Calculations on the reaction IrCl3* + B* → IrCl2* + BCl* on Ir(111) with RPBE//rev-vdW-DF2 yield an E_TS − E_IS, with the reactants adsorbed separately as the initial state of 0.76 eV. Calculations on an N atom (bonded to 2 C) of intact adsorbed 1,2,4-triazole on OH-terminated m-HfO2(-111) (terminal OH: 2.3 nm⁻², bridging OH: 2.3 nm⁻²) (adsorbed at a surface density of 0.76 × 10¹⁴ per cm²) with r2SCAN+rVV10 yield a minimum bond distance r_min(N–C) of 1.33 angstrom, a longest N–C bond length of 1.34 angstrom and a height along the surface normal, measured from the adsorbate-free slab's topmost heavy atom of 2.7 angstrom. With r2SCAN-D4//ωB97X-D3(BJ), we obtain for the gas-phase DEA reaction SO2Br2 + e⁻ → SOBr2 + O⁻ (remark: not checked against measurements) a 0 K thermochemical limit for the reaction of 2.54 eV. With PBE0-D3(BJ) on r2SCAN+rVV10 geometries, we obtain for the reaction Si-N + HCl → Si-Cl + H-N of one molecule with one Si-N bond in a-Si3N4 (one bond selected for low E_TS, r = 1.65 Å, CN(attacked Si) = 4 N, CN(leaving N) = 3 Si, θ(Si–N–Si) = 118° and 132° relative to the bond) (remark: a learned potential made the glass; the molecule falls apart with no barrier; the attacked bond doesn't fully break) a calculated E_g (supercell, Γ, product state) of 4.93 eV. Calculations on *CH2OH → *CH2 + *OH on the Si-terminated (111) facet of CoSi2 with r2SCAN+rVV10//rev-vdW-DF2 (remark: the same calculation in rev-vdW-DF2 missed its lab check) yield an activation energy from the adsorbed reactant of 0.22 eV. With r2SCAN, we obtain for interstitial P in wurtzite GaN [P63mc] a phosphorus Bader net charge at a total defect charge of +3 of 1.91 e, a phosphorus Bader net charge at a total defect charge of +1 of 0.94 e, a phosphorus Bader net charge at a total defect charge of 0 of 0.33 e and a phosphorus Bader net charge at a total defect charge of -1 of -0.12 e. Calculations on a substitutional B impurity at the P site in zinc-blende GaP [F-43m, #216] (net charge -2 per defect, number density 1 x 10^20/cm^3, scattering by free charge carriers excluded) with r2SCAN + T-matrix and Boltzmann transport (remark: this method missed its lab check on dopants that give free carriers; the defect's scattering is probably a little low) yield a ⟨τ_ph-def⁻¹⟩ at 0.5 THz (IFC perturbation only) of 0.00074 ns⁻¹, a ⟨τ_ph-def⁻¹⟩ at 1 THz (IFC perturbation only) of 0.020 ns⁻¹, a ⟨τ_ph-def⁻¹⟩ at 1.5 THz (IFC perturbation only) of 0.14 ns⁻¹, a ⟨τ_ph-def⁻¹⟩ at 2 THz (IFC perturbation only) of 1.1 ns⁻¹ and a ⟨τ_ph-def⁻¹⟩ at 3 THz (IFC perturbation only) of 23 ns⁻¹. With ωB97M-V/SMD//B3LYP-D4, we obtain for the aqueous cleavage of the Si-O bond of SiF3-OB(OH)3⁻ (a cluster model of borosilicate glass) by acid hydrolysis with H3O⁺ (3 further explicit waters, etchant at 1 mol/L, associative path) (remark: this method missed its lab check) a G_rel of the reactant complex (RC) at 25 °C, with the infinitely separated reactants set to zero of -4.2 kJ/mol, an activation free energy from the separated reactants to the first transition state (Si–O bond formation) at 25 °C of 12.5 kJ/mol, a free-energy difference at 25 °C (first intermediate, an adduct, minus separated reactants) of 8.0 kJ/mol, a Gibbs energy ΔG of transition state 2 (transfer of hydrogen) relative to the infinitely separated reactants at 25 °C of 20.9 kJ/mol, a ΔG of the second intermediate vs. separated reactants (adduct, 25 °C) of 7.8 kJ/mol and a TS3 free energy referenced to the free reactants (H transfer, 25 °C) of 12.4 kJ/mol. With HSE06 on r2SCAN geometries, we obtain for Ge-doped β-Ga2O3 (C2/m, 4.17% of Ga sites substituted, 1.6×10²¹ cm⁻³) (periodic supercell, dopant charge state q = 0, site next to 4 O, undoped r2SCAN cell parameters, site point group m, SOC not included) (remark: not checked against measurements) a calculated band gap of the pristine host of 4.149 eV. Calculations on WI3/t-WSi2(112) (Si-terminated) with RPBE//rev-vdW-DF2 (remark: the same calculation in rev-vdW-DF2 missed its lab check) yield an adsorbate binding energy (negative = attractive) of -4.44 eV and a formation energy (reference species: W(s), HI(g), H2(g)) of -3.05 eV. Calculations on an O atom (bonded to 1 Ga and 2 Zn; 3.70 Å from the defect) at an O vacancy (charge 0; the missing O was bonded to 1 In, 1 Ga and 2 Zn; nearest metals In at 1.5 Å, Zn at 2.2 Å, Zn at 2.3 Å, Ga at 2.7 Å and Zn at 3.5 Å) in amorphous In-Ga-Zn oxide (In:Ga:Zn = 1:1:2) with r2SCAN (remark: not checked against measurements; a learned potential made the glass; with the core hole its sign may differ) yield an initial-state O 1s core-level shift (CLS) from the mean O binding energy in the defect-free film of 0.29 eV and an initial-state contribution to the O 1s binding energy shift, referenced to the same atom with no defect present of 0.37 eV. With r2SCAN, we obtain for an added Ru atom in a-Ta2O5 (for q = 0, averaged over cells with only the lowest-energy site of each counted) (remark: not checked against measurements; a learned potential made the glass) a formation energy in the Ru-rich limit (bulk Ru reference) of 2.50 eV and a solution energy relative to a free Ru atom of -3.77 eV. Calculations on Hf0.5Zr0.5O2 (polar orthorhombic Pca2₁) doped with Pb on 9.38% of the cation sublattice and charge-balanced by vacancies on 4.69% of O sites (cell relaxed to zero stress, single Zr15Hf14Pb3O61 SQS, all units switched together through Pbcm, oxygen penetrating the cation planes) with r2SCAN (remark: the same calculation in r2SCAN+rVV10 missed its lab check; real films switch at far lower fields) yield a forward intrinsic coercive field (maximum-slope estimate from the switching path) of 14.9 MV/cm and an intrinsic coercive field from the maximum slope of the switching path, backward of 15.6 MV/cm. Calculations on H at an interstitial site in trigonal V2N [P-31m, #162] (another low-energy site, H with 6 V and 2 N neighbors, 1.96 Å from the nearest ideal V lattice position) with r2SCAN+rVV10 on rescaled r2SCAN geometries (remark: not checked against measurements) yield a ZPE-uncorrected site energy measured from the r2SCAN-preferred hydrogen site (coordination of 6 V and 2 N) of 0.06 eV. With r2SCAN ΔSCF on r2SCAN+rVV10 geometries, we obtain for a surface O atom (bonded to 2 Al; accepting an H bond from N; 1.9 Å below the adsorbate-free surface's top heavy atom) beside reacted Ta(NMe2)5 (turned into C10H31N5Ta (with H from the slab, on O)) on amorphous Al2O3 with 7.2 OH per nm² (coverage 0.45 per nm²) (remark: its lab check passed, but had no case like this; one small patch, and a learned potential made the glass; the surface is metastable, as it has a lower form; other products may be lower) an E_B(O 1s) (adsorbate-free surface E_vac = 0, calibrated to one experimental line) of 534.75 eV, a ΔBE(O 1s) vs. the substrate peak of -1.28 eV, an initial-state contribution to the O 1s core-level shift relative to the substrate peak of -1.09 eV and a relaxation contribution to the O 1s chemical shift with respect to the substrate peak of -0.19 eV. With a collision-limit estimate on ωB97M-V//PBE0-D3(BJ), we obtain for the gas-phase reaction AsMe2F → AsMe2 + F (remark: not checked against measurements) a maximum possible log10 k∞ at 200 °C, k∞ in s⁻¹ of -33.0, a maximum possible log10 k∞ at 300 °C, k∞ in s⁻¹ of -24.3 and a maximum possible log10 k∞ at 400 °C, k∞ in s⁻¹ of -18.2. Calculations on the monocation [Ce(C2H4NO2)2(H2O)5]⁺ in water solution (tricapped trigonal prismatic, doublet, ligand bound by 2 amine N and 2 carboxyl O; ligand, in any protonation state: glycinate) with B3LYP-D4/C-PCM with no outer waters yield a highest harmonic frequency of 3843 cm^-1. Calculations on the initial uptake of MoCl5 after the inhibitor ethanol (100 Pa; a full layer wherever it stays) on bare TiN(100) against amorphous SiO2 terminated by 4.1 OH per nm² (precursor gas at 10 Pa) with transition-state theory on r2SCAN+rVV10 (no better than guessing on published processes) (remark: this method missed its lab check on sticking probabilities; first steps on ideal surfaces, not a film's selectivity; one patch of a glass that a learned potential made; the limits are for a further step that takes 1 s or no time; the slab has a lower form; this approach missed its lab check on selectivity; uptake on TiN(100) is rough) yield a lower limit of log10 of the uptake rate on TiN(100) over that on SiO2 at 250 °C of -2.5 and a log10 of the TiN(100)/SiO2 uptake rate ratio, upper limit, at 250 °C of 1.0. Calculations on the pre-reaction complex for the gas-phase reaction MoO2Br2 + HOSiH2OSiH2OH → MoO(OSiH2OSiH2OH)(OH)Br2 (singlet; path: proton relay through the neighboring OH; second reactant: a molecular model of a pair of neighbouring silanols; surface modeled: silica) with PW6B95-D3(BJ)//ωB97X-D3(BJ) (remark: not checked against measurements) yield a relative enthalpy at 298 K (vs. separated reactants) of -52.6 kJ/mol. With LAK on r2SCAN geometries, we obtain for an O atom (bonded to 2 In and 1 Zn; 3.02 Å from the defect) at an O vacancy holding one H (charge -1; as H on metal; the missing O was bonded to 1 In, 1 Ga and 2 Zn; nearest metals Ga at 1.9 Å, Zn at 2.0 Å, In at 2.2 Å, Zn at 2.7 Å and Ga at 3.5 Å) in amorphous InGaZnO4 of low density (5.53 g/cm³) (remark: such values missed their lab check; a learned potential made the glass; it may ionize in a larger cell; metals trap two of the electrons, and in HSE06 such forms are almost never as stable as charge +1) a ¹⁷O quadrupole coupling C_Q (eQV_zz/h) of 3.99 MHz. Calculations on N at an interstitial site in β-Ga2O3 [C2/m, #12] (charge 0, at a 3-fold site of O, C1 symmetry, atom: the defect's N, with 1 O and 2 Ga as neighbours) with r2SCAN yield an on-site force constant along the stiffest axis (all other atoms fixed) of 45.5 eV/Å², an on-site force constant along the intermediate principal axis (all other atoms fixed) of 29.8 eV/Å² and a self-force constant along the softest principal axis with the rest of the lattice frozen of 4.90 eV/Å². Calculations on the reaction Si-O + HF → Si-F + H-O of one molecule with one Si-O bond in amorphous Al2SiO5 (at one 1.58 Å bond picked for a low transition state, with the attacked Si bonded to 4 O, and the leaving O to 1 Si and 1 Al at an angle of 142° to the bond) with PBE0-D3(BJ) on r2SCAN+rVV10 geometries (remark: barely checked against measurements; a learned potential made the glass; other bonds change too; probably about 0.2 eV too low, to judge by coupled cluster on molecules; the search is unsure in glasses with a metal; the highest of 4 saddles; the H passes by way of another atom; the attacked bond doesn't fully break) yield a saddle-point energy (isolated molecule + pristine glass taken as zero) of 0.02 eV and a reaction barrier measured from the molecule's most stable state beside the bond of 0.61 eV. With r2SCAN+rVV10, we obtain for HfO2 in the centrosymmetric orthorhombic Pbcn structure with lanthanum substituting for 12.5% of the cations and fluorine for 6.25% of the anions (zero pressure, one Hf28La4O60F4 SQS) (remark: not checked against measurements) a calculated E_g (counting any defect levels) of 5.2 eV. Calculations on an O atom (bonded to 1 In and 3 Zn; 3.92 Å from the defect) at an O vacancy holding two H (charge +2; as one H on metal and a hydroxyl; the missing O was bonded to 4 Zn; nearest metals Zn at 2.0 Å, Zn at 2.3 Å, Zn at 2.3 Å, Zn at 2.3 Å and Zn at 3.5 Å) in amorphous multicomponent oxide with In, Ga and Zn cations in a mole ratio of 1:1:4 with LAK on r2SCAN geometries (remark: such values missed their lab check; a learned potential made the glass; the sign means little, as η is near 1) yield a ¹⁷O quadrupole coupling C_Q (eQV_zz/h) of -3.10 MHz.